Computed values

With MACE-MPA-0 (machine-learned potential), we obtain for TaIrO₄ (space group P2₁/c, No. 14) (remark: without LO-TO splitting) a maximum zone-center phonon frequency (no LO-TO splitting) of 678 cm⁻¹.
With PBE+U, we obtain for AuMnF₄ (space group I4/mcm, No. 140) a highest spin magnetic moment among all atomic sites of 4.670 μ_B.
With GGA-PBEsol, we obtain for Tl₂MoO₆ (space group P3̄1m, No. 162) a bulk elastic modulus of 163 GPa.
Calculations on VO₂(B) (space group C2/m, No. 12) ([010]–[100] shear strain: +2.25%) with MACE-MPA-0 (machine-learned potential) yield a strain energy per atom of 0.702 meV atom⁻¹ and a shear component of the stress tensor of 0.834 GPa.
Calculations on LaRu₄P₁₂ (space group Im3̄, No. 204) (-0.5% (001) biaxial strain) with GGA-PBE (remark: doubtful) yield an electronic density of states near the Fermi level (within about 0.4 eV) of 0.183 states/eV per atom.
Calculations on BaSrHfPbO₆ (space group Pmm2, No. 25) with r²SCAN (remark: doubtful) yield a volume of 14.8 Å³/atom.
Calculations on SrMnOS (space group Pmmm, No. 47) with GGA-PBE yield a crystallographic density Dx of 4.056 g/cm³, a mean distance to the closest neighbouring atom of 2.315 Å, a lattice parameter a of 4.015 Å, a b-axis length of 4.081 Å, a c-axis length of 4.763 Å and a ⟨dNN⟩ (Mn site, 2-fold coordination) of 2.007 Å.
Calculations on trigonal Se with PET-OMAD-S+D3(BJ) (machine-learned potential) (remark: without LO-TO splitting) yield a maximum zone-center phonon frequency (no LO-TO splitting) of 219 cm⁻¹. As measured, it has a highest zone-centre phonon of 237 cm⁻¹ (trigonal selenium, single crystal, A1, Raman).